First-principles data

monoclinic palladium selenate in No. 15, with the lattice vectors of PdSO$_{4}$ by DSH → calculated bandgap energy 5.26 eV
orthorhombic Os1 Pt5 in No. 65 by LDA → calculated bandgap energy 0.00 eV
orthorhombic Al1 Cd1 In1 Sc1 in No. 47 by LDA → calculated bandgap energy 0.00 eV
tetragonal Be1 Li2 Si1 Te4 in No. 82, at 6 GPa by r²SCAN+D3(BJ)-ATM → calculated bandgap energy 1.47 eV